DFT results

Task: estimate the transition-state theory on r²SCAN+rVV10 result for the reaction Ru(tmm)(CO)3 → Ru(tmm)(CO)2* + CO (Ru(tmm)(CO)3 = tricarbonyl(trimethylenemethane)ruthenium) on amorphous Si3N4 with F and NH surface densities of 4.3 and 4.3 nm⁻², respectively (A = 1.16 nm², P = 10 Pa) (remark: this method missed its lab check on sticking probabilities; its edge-sharing tetrahedra may be unusually reactive; one patch of a glass that a learned potential made; the slab has a lower form; with estimated vibrations).
Answer: Arrhenius activation energy of the reaction from the adsorbed state (250 °C) 1.87 eV, log10 of the prefactor of the reaction from the adsorbed state in s⁻¹ (250 °C) 13.3, log10 of the rate constant of the reaction from the adsorbed state in s⁻¹ (250 °C) -4.7, log10 of the reverse rate constant in s⁻¹ (250 °C) 8.1 and log10 of the reaction probability per collision (250 °C) -16.4

Q: What does r²SCAN+rVV10 give for the etch step (*Ge)2(*SiH)SiH + H(g) → (*Ge)2SiH2 + *SiH• (H• breaking the Si-Si dimer bond; Ge in place of two of the site's Si neighbours) on H-terminated Si(100)-(2×1), one H per dimer atom (lateral cell area of 1.18 nm²) (remark: not checked against measurements)?
A: The reaction energy (from the separated reactants to the product) is -1.32 eV.

Q: What does r²SCAN+rVV10 give for trisilylamine adsorbed on fluorinated wurtzite ZnO(10-10), with 11.9 F per nm² (molecular adsorption, coverage 0.75 nm⁻²) (remark: the surface is metastable, as it has a lower form; a bond of the surface opens)?
A: The deformation energy of the surface is 0.56 eV, the deformation energy of the adsorbate is 0.26 eV, the interaction energy of the deformed adsorbate and surface is -1.79 eV and the nonlocal dispersion term of the adsorption energy is -0.35 eV.

Task: estimate the r²SCAN+rVV10 result for the band of the Si-O stretch of OH bonded to Hf and Si (mixed with the motion of the slab's own bonds; one mode per cell) at the reacting site before the step Hf-O-H* + ZrCl4 → Hf-O-ZrCl3* + HCl (earlier: HfCl4 binds at O-H and loses Cl as HCl, then H2O replaces the grafted group's Cl with OH, releasing HCl (three times)) on α-cristobalite SiO2(101) surface with 4.9 single silanol groups per nm² (lateral cell size 1.6 nm²) (remark: such values missed their lab check in r2SCAN+rVV10).
Answer: harmonic wavenumber 857 cm-1

Task: estimate the r²SCAN + Boltzmann transport with a constant mean free path result for Ni3Sn2 (space group Pnma, orthorhombic) (r2SCAN-optimized geometry with lattice parameters b < a < c) (remark: not checked against measurements).
Answer: transverse orbital magnetoresistance Δρ/ρ (averaged over three axes, with field times mean free path at 100 T nm) 4.6 %, transverse orbital magnetoresistance Δρ/ρ (averaged over three axes, with field times mean free path at 1000 T nm) 84 %, longitudinal orbital magnetoresistance Δρ/ρ (averaged over three axes, with field times mean free path at 100 T nm) 2.3 % and longitudinal orbital magnetoresistance Δρ/ρ (averaged over three axes, with field times mean free path at 1000 T nm) 34 %

Q: What does ωB97M-V//ωB97X-D3(BJ) give for the oxidative addition reaction RhH(CO)3 + HI → RhH2I(CO)3 in the gas phase?
A: The Eckart tunneling factor at the highest transition state (100 °C) is 1, the Eckart tunneling factor at the highest transition state (200 °C) is 1, the Eckart tunneling factor at the highest transition state (300 °C) is 1 and the Eckart tunneling factor at the highest transition state (400 °C) is 1.

Task: estimate the r²SCAN on r²SCAN+rVV10 geometries result for a vacuum-separated ZrO2 (-111) slab containing 5 cation layers and constructed from the monoclinic structure (space group P21/c) (surface peroxide formed by adding 4 O to each face of the 44 Å² cell) (remark: not checked against measurements).
Answer: surface energy (mean of both faces, relative to the crystal and free O2 at 0 K) 2.09 J/m², energy relative to the bulk monoclinic (P21/c) phase and free O2 at 0 K 577.8 meV per cation, energy change from the bare film (per O added as a peroxide, taking up O2, negative if favorable) 0.655 eV and magnitude of the difference between its faces' vacuum levels 0.00 eV

Q: What does harmonic transition-state theory on RPBE//rev-vdW-DF2 give for (CH3)2NNH2* → N(CH3)2* + NH2* on Rh(111) precovered with 6.0 N atoms/nm² (simulation cell of 1.01 nm² in the surface plane) (remark: the layer has a lower arrangement that the search missed; the layer rearranges into a higher form than its reference, and a lower one may exist; any barrier to entering the layer is left out)?
A: The log10 of the reaction probability per collision from the gas (300 °C, if the layer doesn't block it) is -7.7.

Task: estimate the ωB97X-D3(BJ) result for the gas-phase reaction Si(CH3)3(NHSi(CH3)3) + HOSiH2OSiH2OH → Si(CH3)3(OSiH2OSiH2OH) + Si(CH3)3(NH2) (second reactant: a molecular model of a pair of neighbouring silanols; surface modeled: silica).
Answer: activation entropy at 298 K and 1 bar (from separated reactants, singlet path) -231.9 J/(mol K) and zero-point contribution to the activation enthalpy (from separated reactants, singlet path) 14.6 kJ/mol

Task: estimate the r²SCAN+rVV10 result for XeF2 adsorbed on bare amorphous InGaZnO4 (coverage 0.86 per nm², intact) (remark: not checked against measurements; one small patch, and a learned potential made the glass; at best metastable, as a reacted form is lower in r2SCAN+rVV10).
Answer: adsorption energy (negative if bound) -1.09 eV

Task: estimate the LAK + Boltzmann transport with a constant mean free path result for Mo3B2 (space group P4/mbm, tetragonal) (geometry optimized at the r²SCAN level) (remark: the same calculation in r2SCAN missed its lab check).
Answer: apparent carrier density from the size of the mean Hall coefficient at 295 K 5.73 ×10²² cm⁻³ and Hall mobility at 295 K per nm of mean free path 1.24 cm²/(V s)

Q: What does HSE06 + one-dimensional multiphonon theory give for manganese substituting for gallium in wurtzite gallium nitride (total spin moment of 3 μB in the +1 charge state and 4 μB in the 0 charge state) (remark: from an extrapolated curve; other routes probably dominate; such values missed their lab check badly, and real capture can be far faster)?
A: The direct multiphonon capture cross-section at 300 K (electron capture at charge +1) is 3.9e-23 cm², the direct multiphonon capture cross-section at 150 K (electron capture at charge +1) is 1.4e-23 cm², the direct multiphonon capture cross-section at 450 K (electron capture at charge +1) is 2.1e-22 cm², the direct multiphonon capture coefficient at 300 K (electron capture at charge +1) is 1e-15 cm³/s and the activation energy of the capture cross-section near 300 K (electron capture at charge +1) is 0.08 eV.

Q: What does DFT (PBEsol) give for P42/nmc ZrO2 containing 12.5 cation% Al, 6.25 cation% Ge and compensating vacancies on 3.12% of O sites (stress-free, Zr26Al4Ge2O62 SQS supercell, one configuration) (remark: the same calculation in r2SCAN+rVV10 missed its lab check; the tetragonal cell is distorted, and is tetragonal only on average)?
A: The mean static permittivity (at fixed strain) is 27.4, the lowest principal static permittivity (at fixed strain) is 22.0, the middle principal static permittivity (at fixed strain) is 26.8 and the highest principal static permittivity (at fixed strain) is 33.5.

Task: estimate the HSE06-D3(BJ)//r²SCAN+rVV10 result for the reaction Al* + 3 F* + Hacac(g) → Al vacancy + AlF2(acac)(g) + HF(g) at a top Al atom (originally bonded to 4 F and 2 O) on amorphous AlOF (with surface reconstruction, 1.39 nm² surface cell) (remark: r2SCAN+rVV10 missed its lab check on which materials etch; one site of one small amorphous model).
Answer: overall reaction energy per atom removed 4.08 eV

Q: What does r2SCAN meta-GGA give for Sn at the Mo/SiO2 coincidence phase boundary, (110) plane of Mo against the O-terminated (0001) plane of α-quartz SiO2 (solute occupying an Mo site 0.6 Å from the interface plane, one per 1.19 nm², surface cells matched 17:6, rotated by 4.7°, SiO2 strained -0.9% and -4.3%) (remark: not checked against measurements; an idealized interface, with no sites tried inside the SiO2; the partner has distorted)?
A: The segregation energy from a substitutional site in bulk Mo (negative if bound) is -0.30 eV.

Task: estimate the ωB97M-V//ωB97X-D3(BJ) result for the gas-phase electron-impact dissociative ionization e + PH2(SH) → PH2⁺ + SH + 2e (remark: not checked against measurements).
Answer: thermochemical threshold energy at 0 K 12.52 eV

Task: estimate the r2SCAN meta-GGA result for Nb on Hf's site in monoclinic HfO2 (space group P21/c) (net spin 1 μB at charge 0 and 2 μB at charge -1) (remark: such energies were too low in their lab check).
Answer: vertical emission energy if radiative (electron capture at charge 0) 0.06 eV and vertical photoionization energy (electron release from charge -1) 1.66 eV

Q: What does r2SCAN meta-GGA give for a Zn atom (neighbours O at 1.89, 1.95 and 1.99 Å; nearest metal In at 2.80 Å; 1.53 Å from the defect) at an O vacancy (charge +1; the missing O was bonded to 1 In and 2 Zn; nearest metals Zn at 1.5 Å, In at 2.0 Å, Zn at 2.6 Å, Zn at 3.3 Å and Zn at 3.4 Å) in amorphous In-Ga-Zn oxide (In:Ga:Zn = 2:1:3) (remark: a learned potential made the glass; it may ionize in a larger cell; this form is never the stable one in HSE06)?
A: The net s spin on the atom (in its PAW sphere) is 0.015 electrons, the net p spin on the atom (in its PAW sphere) is 0.022 electrons and the net d spin on the atom (in its PAW sphere) is 0.017 electrons.

Q: What does HSE06//r²SCAN+rVV10 give for hydroxylated h-La2O3(0001) (rearranged, surface OH) after OH → Br substitution at 10.0 nm⁻² (lateral cell area of 1.20 nm²) (remark: a rebuilt layer, which a real surface needn't reach)?
A: The shift of the vacuum level from the unmodified surface (against the potential deep in the slab) is 2.32 eV.

Q: What does RPBE//r²SCAN+rVV10 give for the reaction BuCN → C5H8N* + H* (by C-H scission; BuCN = pentanenitrile) on Mo(110) (clean surface) (lateral cell area: 1.12 nm²) (remark: not checked against measurements)?
A: The reaction energy (from the separated reactants to the adsorbed products, with the surface annealed) is -1.57 eV.

Q: What does harmonic transition-state theory on optB88-vdW//rev-vdW-DF2 give for the reaction Ru(C2H5)Cp(CO)2* → Ru(cyclo[CCHCHCHCH])(C2H5)(CO)2* + H* on Ru(10-11) (remark: the same calculation in rev-vdW-DF2 missed its lab check on barriers; a ligand is bound by another atom than usual; a pose with a barely broken bond is lower)?
A: The log10 of the backward rate constant in s⁻¹ (300 °C, per site at unit coverages) is -2.5.

Q: What does r²SCAN on r²SCAN+rVV10 geometries give for the reaction Si-CH3 + HBr → Si-Br + CH4 of one molecule with one Si-CH3 bond in hydrogenated amorphous silicon carbon nitride (SiCN:H) with 39 at.% H (model composition Si36N22C28H54) (lowest of all such bonds tested) (remark: barely checked against measurements; the glass is a bond-switching model; probably about 0.2 eV too low, to judge by coupled cluster on molecules; a higher saddle may lie on the way)?
A: The transition-state energy (relative to the free gas and the empty glass) is 0.74 eV.

Task: estimate the binary-encounter-Bethe (BEB) theory on Hartree-Fock orbitals with an ωB97M-V threshold result for gaseous GeCl(OMe) (name: chloro(methoxo)germanium) (remark: not checked against measurements).
Answer: total electron-impact ionization cross section at 12 eV 0.259 Å², total electron-impact ionization cross section at 15 eV 1.45 Å², total electron-impact ionization cross section at 20 eV 3.76 Å², total electron-impact ionization cross section at 30 eV 7.13 Å², total electron-impact ionization cross section at 50 eV 9.88 Å² and total electron-impact ionization cross section at 70 eV 10.4 Å²

Q: What does LAK on r²SCAN geometries give for an In atom (bonded to 4 O; to 5 O without the defect; 3.12 Å from the defect) at an O vacancy holding two H (charge +2; as one H on metal and a hydroxyl; the missing O was bonded to 2 Ga and 1 Zn; nearest metals Ga at 1.9 Å, Ga at 2.0 Å, Zn at 2.9 Å, Ga at 3.3 Å and Ga at 3.3 Å) in amorphous In-Ga-Zn oxide (In:Ga:Zn = 1:3:2) (remark: such values missed their lab check, which had only other elements; a learned potential made the glass)?
A: The quadrupole coupling C_Q of ¹¹⁵In is 234 MHz.